Calculated properties

At the DFT (r2SCAN) level, MgZnO$_{2}$ (Pmc2₁) with 3.12% Sn on the Mg site, 6.6×10²⁰ Sn atoms/cm³ (atomically ordered alloy, neutral dopants on a regular lattice, r2SCAN cell of the dopant-free crystal, SOC off) (remark: not checked against measurements) shows a calculated mean energy of the Sn s level in the gap (above the valence band edge) of 1.55 eV, a calculated bottom of the Sn s level in the gap (above the valence band edge) of 1.45 eV, a calculated top of the Sn s level in the gap (above the valence band edge) of 1.58 eV, a filling of the Sn s level in the gap of 100 % and a share on Sn of the Sn s level in the gap of 28 %.